Compound, Space group, System, Theory, Remark, Result
amorphous In-Ga-Zn-O (In:Ga:Zn = 5:1:6), -, "O atom (bonded to 1 In and 3 Zn; 2.90 Å from the defect) at an O vacancy holding one H (charge -1; as H on metal; the missing O was bonded to 1 In and 3 Zn; nearest metals Zn at 1.6 Å, Zn at 1.8 Å, In at 2.0 Å, Zn at 2.2 Å and Zn at 3.1 Å)", LAK on r²SCAN geometries, "such values missed their lab check; a learned potential made the glass; it may ionize in a larger cell; metals trap two of the electrons, and in HSE06 such forms are almost never as stable as charge +1", C_Q (e²qQ/h) of ¹⁷O -2.73 MHz
amorphous SiO2 with 4.1 OH per nm², -, "reaction O-SiH2(NEt2)* → O-SiH2(NHEt)* + CH2=CH2 (alkene elimination; following O-H* + SiH2(NEt2)2 → O-SiH2(NEt2)* + HNEt2; the grafted Si is bonded to one O of the surface), 1.45 nm² cell", RPBE//r²SCAN+rVV10, not checked against measurements; one patch of a glass that a learned potential made, activation energy 1.70 eV; activation energy of the reverse reaction starting from the adsorbed products 1.11 eV
low-density amorphous InGaZnO₄ (5.53 g/cm³), -, "O atom (bonded to 1 In, 1 Ga and 1 Zn; 2.90 Å from the defect) at an O vacancy holding two H (charge +2; as one H on metal and a hydroxyl; the missing O was bonded to 2 In, 1 Ga and 1 Zn; nearest metals Ga at 1.7 Å, Zn at 2.0 Å, In at 2.6 Å, In at 2.9 Å and Ga at 3.1 Å)", LAK on r²SCAN geometries, such values missed their lab check; a learned potential made the glass, C_Q (e²qQ/h) of ¹⁷O 5.25 MHz
monoclinic HfO2, P21/c, "interstitial H next to interstitial H, net spin 0 μB at charge 0 and 1 μB at charge -1", DD-r²SCAN, one charge is never the lowest (negative U); such values missed their lab check, "E_rel (q = 0, from the q = -1 geometry) 1.66 eV"
surface reaction MoCl₂_ads → MoCl_ads + Cl_ads on single-crystal Mo(110), -, -, rev-vdW-DF2, -, "breaking Mo-Cl bond distance at the TS 2.88 Å; imaginary frequency of the transition state (magnitude, rigid slab) 79 cm^-1; transition-state net Bader charge of the adsorbate -0.88 e; ΔE_ZPE‡ for the forward reaction -0.02 eV"
Br + Tc system (two neutral atoms in free space), -, "lowest electronic state found, the interaction energy over the bare nuclei's repulsion", scalar-relativistic r²SCAN, not checked against measurements; r2SCAN's free Tc atom has a configuration that isn't the lowest in CCSD(T), screening function at an interatomic distance of 1 Å 0.00834; screening function at an interatomic distance of 1.1 Å 0.00585; screening function at an interatomic distance of 1.2 Å 0.00406; screening function at an interatomic distance of 1.3 Å 0.00279; screening function at an interatomic distance of 1.4 Å 0.00190; screening function at an interatomic distance of 1.5 Å 0.00125
Al₃Sc, Pm3̄m, "vacancy-mediated migration of iridium, on Al's site, paired with a vacancy of Al", PBEsol on r²SCAN geometries, not checked against measurements; activation energies built on it missed their lab check, "migration energy for three-dimensional diffusion 1.92 eV; E_saddle,max (solute hops) − E_min (solute–vacancy pair) 1.92 eV"
monoclinic ZrO₂, P2₁/c, "carbon–vacancy complex (C_{O}–V_{O}), charge +1, spin 1/2, on the O site with 4 Zr at a mean 2.21 Å and the O site with 3 Zr at a mean 2.09 Å, about C1 symmetry, nucleus: O with 3 Zr at 2.06 to 2.14 Å, 4.44 Å from the atom with the most spin", HSE06, this charge is never the stable one, p contribution to the site's PAW-sphere spin magnetisation 0.013 electrons
an adlayer of NH2 on Ni(111), -, 0.85 nm² cell, RPBE//rev-vdW-DF2, not checked against measurements; at best metastable in rev-vdW-DF2, "average formation energy per adsorbate at a coverage of 14.2 nm⁻², relative to gas-phase NH₃ and H₂ 0.99 eV"
gas-phase dissociative ionization e⁻ + Ru(PhEt)(dmbd) → Ru(dmbd) + PhEt⁺ + 2 e⁻, -, "PhEt: ethylbenzene, dmbd: 2,3-dimethylbutadiene", ωB97M-V//ωB97X-D3(BJ), not checked against measurements, thermodynamic threshold (T = 0 K) 11.70 eV
electron-induced dipolar dissociation of gaseous GaH₂ into H⁻ and GaH⁺, -, -, PBE0-D3(BJ)//ωB97X-D3(BJ), not checked against measurements, thermodynamic threshold (T = 0 K) 9.45 eV
gaseous InMe(SiH3), -, name: methyl(silyl)indium, ωB97X-D3(BJ), -, In-C internuclear distance 2.174 Å; In-Si internuclear distance 2.583 Å; ∠C–In–Si 122 °
"monoclinic Hf₀.₅Zr₀.₅O₂, space group P21/c, doped with cobalt (9.38% of cation sites) and containing 4.69% compensating oxygen vacancies", -, "stress-free, one quasi-random Zr15Hf14Co3O61 cell", r2SCAN, not checked against measurements, "pseudocubic lattice parameter, shortest axis 5.142 Å; intermediate pseudocubic lattice constant 5.152 Å; largest pseudocubic lattice parameter 5.306 Å"
water-solvated [Si(C₂HO₄)(OH)₃(H₂O)] complex, -, "trigonal bipyramidal, singlet, ligand bound by 1 carboxyl O, protonated at carboxyl O; ligand, in any protonation state: oxalate", B3LYP-D4/C-PCM with no outer waters, -, Si–O(carboxyl) distance 1.807 Å; bond length R(Si–OH) 1.645 Å; d(Si–OH2) 2.000 Å
Ni2In3, P-3m1, r2SCAN structure, PBEsol, -, Fermi velocity averaged over the Fermi surface 7.59 ×10⁵ m/s
t-phase ZrO₂ (P42/nmc) with 3.12% Ba (cation-site basis) and 1.56% compensating O vacancies (O-site basis), -, "clamped to the polar phase's (111) plane at +2% biaxial strain, in its own lowest orientation, one quasi-random Zr31BaO63 cell", r²SCAN+rVV10, "the tetragonal cell is distorted, and is tetragonal only on average", volume per cation 34.60 Å^3; average biaxial film stress σf (compressive negative) 3.7 GPa
rutile TiO₂, -, "oxygen-site boron (B_{O}), with the pure elements as reservoirs", HSE06, an unsure finite-size correction; not checked against measurements, ΔHf (EF = E_VBM + Eg/2) -3.52 eV; q minimizing the formation energy E_f(q) at EF = Eg/2 above the VBM 5 e; ΔEf(q = +5) with the Fermi energy at the VBM -12.04 eV
"fluorinated α-Al2O3(0001), with 15.3 F per nm²", -, "ligand transfer F* + AlCl3 → Cl* + AlFCl2, which hands Cl to a top Al atom (originally bonded to 3 O and 3 F), 1.37 nm² cell", RPBE//r²SCAN+rVV10, not checked against measurements; a surface atom is also pulled from its site; the product has a lower form, energy of reaction between the separated reactants and the separated products 1.75 eV; desorption energy of the volatile product 0.69 eV
wurtzite GaN, P63mc, "interstitial H, charge -1, C3v symmetry, local vibrational mode: the highest of 2, 2-fold degenerate", r2SCAN, -, harmonic frequency ω 1462 cm^-1; harmonic frequency from the reduced set of displacements used to compare functionals 1469 cm^-1; harmonic LVM frequency ω after D-for-H substitution at the defect 1059 cm^-1
interstitial O₂ in an amorphous In–Ga–Zn oxide with atomic ratio In:Ga:Zn = 1:3:6, -, "at a site beside a void where it rests at charge 0 as a triplet O2 molecule, with O bonded to Zn at 2.32 Å, and O bonded to no metal, Fermi level at the conduction band minimum, against O2 gas", DD-PBE0, "a learned potential made the glass; not checked against measurements, and a related check on crystals missed; without dispersion; one site in one model; includes a lasting rearrangement of the glass", E_f (q = -2) -1.73 eV
Ru(0001) with 1 ML of H in fcc sites, -, "C atom (in C6H19N2Si, which has no bond to the surface; bonded to 3 H and N; C-N 1.46 Å) of reacted SiMe2(NMe2)2 (turned into C6H19N2Si (with H from the slab, with no bond to the surface)), coverage 0.99 per nm²", r²SCAN on r²SCAN+rVV10 geometries, "other products may be lower; the hole is probably overscreened in this small cell; a charge-transfer final state, so the main line may lie higher", "Bader atomic charge q(C) in the core-hole final state, hole charge counted -0.76 e; extra electrons in the adsorbate's Bader volumes with the core hole relative to the ground state (overestimate of charge transfer) 0.41"
(2×1)-reconstructed Si(100) surface with each dimer atom capped by a single H, -, "band of the Si-H stretch of SiH bonded to three Si (4 modes per cell) at the reacting site before the step Si-H* + RuCp2 → Si-Ru(C5H5)* + CpH, 1.2 nm² cell", PBEsol, -, harmonic vibrational frequency (intensity-weighted average) 2096 cm^-1
amorphous gallium-zinc oxide (2:1 Ga:Zn), -, "Ga atom (bonded to 4 O at 1.81 to 1.93 Å), defect-free, quenched sample 2", HSE06 on r²SCAN geometries, such values missed their lab check; a learned potential made the glass, C_Q(⁷¹Ga) 23.0 MHz
the gas-phase dissociation MgH(OEt) → MgH + OEt, -, -, PBE0-D3(BJ)//ωB97X-D3(BJ), not checked against measurements; a structure keeps a stray imaginary mode, bond dissociation energy D_0 3.83 eV